The solute Al on the (111) surface of Co (Fm-3m) (unreconstructed, with the B step (close-packed, with a triangular microfacet), on the vicinal (332) surface with terraces 11.3 Å wide, one Al per 7.3 Å of step, with Al as an adatom on the terrace, in an hcp hollow) was studied in PBEsol (remark: not checked against measurements; on a coarse k-mesh), where its energy above its best site as an adatom on the terrace equals 0.00 eV.